At the r2SCAN meta-GGA level, Hf₃Zr₉Mo₃C₁₃F₂ (P1, No. 1) (long dopant–dopant distance) shows a density of states N(E) averaged over approximately EF ± 0.4 eV of 0.250 states/eV per atom.